formula, space group, system, method, remark, Voronoi atomic spin population ρ [electrons]
monoclinic HfO2, P2_1/c, "Nb_Hf-Al_Hf associate, charge +1, spin 1/2, about C1 symmetry, nucleus: Nb with 7 O at 1.94 to 2.27 Å, part of the defect, 4.04 Å from the atom with the most spin", PBEsol on HSE06 geometries, "a lower, rearranged state exists", -0.001